First-principles data

compound, space group, method, theoretical density [g/cm^3], atomization energy per atom [eV/atom], N(E_F) [per eV per atom]
KRh₂Ge₂, "I4/mmm, #139", r2SCAN, 6.36, 4.40, 0.353